Computed values

tetrachloroplumbane (PbCl4) in C2/c, no. 15, at 3 GPa by HSE06+D3(BJ) (remark: without LO-TO splitting) -> ω_max(Γ) 365 cm^-1
ZnCd2C3N6 in C2/m, -1% biaxial strain in the (010) plane by DFT (r2SCAN) -> min. optical phonon freq. at Γ (imag. as negative) 84.98 cm^-1, average electronic part of the relative permittivity 4.273, orientationally averaged refractive index in the long-wavelength limit 2.067
SrMg2H6 in P4/mmm, no. 123, at 4 GPa by N12 -> static dielectric constant 8
NaAg3HfS4 in P-43m, no. 215, +1.12% shear strain between [001] and [110] by TASK -> computed smallest direct gap 3.225 eV
Ca3La3AsP2S3 in Cm, no. 8 by DFT-PBEsol -> formation energy from the elements -1.8 eV/atom
alpha-PbO2-type germanium(IV) oxide, +1.5% shear strain between [010] and [100] by hybrid DFT (HSE06) -> computed energy gap 4.0 eV; vs expt.: unstrained GeO2 (rutile, P42/mnm): band gap 4.68 eV
LaSbO4 in Cmmm by DFT-PBEsol (remark: without LO-TO splitting) -> ω_max(Γ) 718 cm^-1
SnSi3CGe3 in Amm2, no. 38 by hybrid DFT (HSE06) (remark: without LO-TO splitting) -> ω_max(Γ) 642 cm^-1
CsLiTeO4 in F-43m, no. 216 by DFT (r2SCAN) -> electron effective mass m* 0.71 m_e
Cu2N2C2SO in Pm by rVV10 -> density 2.932 g/cc, mean nearest-neighbour (NN) spacing 1.421 Å, unit cell dimension a 3.672 Å, b 5.914 Å, cell length c 5.929 Å, β (conventional cell) 91.92 °
Ta2CoAl3 in R-3m, no. 166 by EAM (force field) (remark: doubtful: it relaxed to a cell whose proportions differ from the given one's by over 8%; without LO-TO splitting) -> ω_max(Γ) 453 cm^-1
YPdCu4 in R3m, no. 160, on the lattice of YPdAu4 by hybrid DFT (HSE06) (remark: without LO-TO splitting) -> ω_max(Γ) 172 cm^-1
La3CuO6 in P2/m, no. 10 by DFT-PBEsol -> formation energy from the elements -2.8 eV/atom
LaPdSb in F-43m, no. 216 by hybrid DFT (HSE06) -> atomic volume 26 Å³ per atom
BaCa2P2 in P-3m1, no. 164 by PET-MAD-S 1.6+D3(BJ) (machine-learned potential) -> formation energy from the elements -1.4 eV/atom
AuSbAs in P3m1 by DFT (r2SCAN) (remark: without LO-TO splitting) -> ω_max(Γ) 133 cm^-1